Computed values

Formula & Symmetry & Theory & Remark & E_mix (ref. GaAs and GaSb, both F-43m) [meV atom⁻¹] \\
\hline
CuAu-ordered GaSb0.5As0.5 & P-4m2 & GGA-PBE & doubtful: it includes the strain energy of another functional's geometry & 27.65 \\